Q: What does HSE06@PBE give for ordered Cd0.5Zn0.5Te (R3m) (+3.38% [1-100]/[11-20] shear strain)?
A: The calculated minimum vertical band gap is 1.440 eV.

Q: What does r²SCAN give for In5BP6 (Cm)?
A: The calculated minimum vertical band gap is 0.911 eV.

Q: What does PBE0 give for Sn3SiGe4 (P3m1) (-3.6% biaxial strain in the (11-20) plane, other dimensions held) (remark: doubtful: the step to a band edge, which was taken from another method's bands, may not hold here)?
A: The calculated minimum vertical band gap is 0.784 eV.

Task: estimate the PBE+D3(BJ) result for GaInO3 (R32).
Answer: calculated minimum vertical band gap 1.531 eV
Experiment gives GaInO3 (β-Ga2O3 type, C2/m) a band gap of 3.3 eV (approximate).

Q: What does PBE0 give for ordered InP0.5As0.5 (P3m1)?
A: The calculated minimum vertical band gap is 1.421 eV.

Q: What does GGA-PBEsol give for ordered SrClBr0.5I0.5 (R3m) (+1.2% (0001) biaxial strain)?
A: The calculated minimum vertical band gap is 4.153 eV.

Q: What does HSE give for SnSi5Ge6 (Cm)?
A: The calculated minimum vertical band gap is 0.881 eV.

Q: What does PBEsol+D3(BJ) give for PbSi2C3 (Imm2)?
A: The calculated minimum vertical band gap is 0.654 eV.

Q: What does BLYP give for Y3In2GaN6 (P4mm)?
A: The calculated minimum vertical band gap is 0.421 eV.

Q: What does GGA-PBE give for Rb5Cl3Br2 (Immm)?
A: The calculated minimum vertical band gap is 4.570 eV.

Task: estimate the GGA-PBEsol result for monoclinic bismuth(III) oxide (+1.5% (010) biaxial strain).
Answer: calculated minimum vertical band gap 2.412 eV
In experiments on unstrained Bi2O3 (β, tetragonal, P-421c), the band gap is 2.58 eV.

Q: What does GW (G0W0@PBE) give for MoSTe (R3m)?
A: The calculated minimum vertical band gap is 1.601 eV.